| Formula | Symmetry | Theory | Remark | Relative energy vs. the C2221 polymorph [meV/atom] |
|---|---|---|---|---|
| alpha-quartz SiO₂ | #154 | PBE+D3(BJ) | doubtful: it includes the strain energy of another functional's geometry | -49.69 |